Task: estimate the r2SCAN result for ordered Cd0.4Zn0.6Se (I-4m2).
Answer: E_f -0.80 eV per atom

Q: What does HSE06 give for BeZn4S4Te (R3m)?
A: The V/N is 20.5 A^3/atom.

Q: What does r2SCAN give for Sr2YAuO6 (Fm-3m) (remark: doubtful)?
A: The harmonic average of the effective mass of holes over crystal directions is 2.192 m₀.

Q: What does HSE06 give for Hf2Mo3Pt (R-3m)?
A: The average DOS within approximately ±0.2 eV of the Fermi level is 0.698 states/eV per atom, the Voigt–Reuss–Hill shear modulus is 70.34 GPa, the Young's modulus E in the Hill approximation is 190.6 GPa, the elastic modulus C11 is 319.2 GPa, the elastic modulus C12 is 193.3 GPa and the elastic modulus C13 is 147.3 GPa.

Q: What does r2SCAN give for Mg2PbGeSb4 (I-4)?
A: The lowest ω_opt(Γ) (< 0 if imaginary) is 40.47 cm⁻¹.

Q: What does rVV10 give for VNIF3 (P-1)?
A: The bulk modulus B0 is 20 GPa.

Q: What does PET-OMat-S (machine-learned potential) give for CdPb2S3 (Immm)?
A: The bulk modulus B0 is 54 GPa.

Q: What does PET-OMAD-S (machine-learned potential) give for CuGa3P2Se2 (P-4m2)?
A: The V/N is 20.8 A^3/atom.

Task: estimate the rSCAN result for TiAlGe (P-62m).
Answer: V/N 15.8 A^3/atom

Task: estimate the PBEsol result for ZrNi5 (Cmmm).
Answer: average DOS within approximately ±0.2 eV of the Fermi level 1.008 states/eV per atom

Task: estimate the LDA result for ZrVLi (P4/nmm) (at 2.5 GPa).
Answer: V/N 16.8 A^3/atom

Task: estimate the HISS result for stannite Cu2ZnGeS4 (I-42m) (+2.4% uniaxial strain along [001]).
Answer: V/N 18.8 A^3/atom

Q: What does PBEsol+DMFT give for ZrNi2Si2 (I4/mmm)?
A: The max. long-lived d moment (PM state) is 0.059 μ_B, the highest instantaneous on-site magnetic moment of the d electrons is 0.966 μ_B and the mass enhancement factor is 1.139.

Task: estimate the r2SCAN result for TaVNi6 (Cmmm) (+3% uniaxial strain along [100]).
Answer: theoretical band gap 0.00 eV

Q: What does r2SCAN give for VW2N3 (P-62c)?
A: The bulk modulus B0 is 389 GPa.

Task: estimate the HSE06+D3(BJ) result for Ga2S5 (C2/m).
Answer: harmonic average of the effective mass of holes over crystal directions 0.455 m₀, Voigt–Reuss–Hill shear modulus 19.07 GPa, Young's modulus E in the Hill approximation 46.40 GPa, highest Γ-point phonon frequency of the simulation cell 433.5 cm⁻¹ and ν_VRH 0.217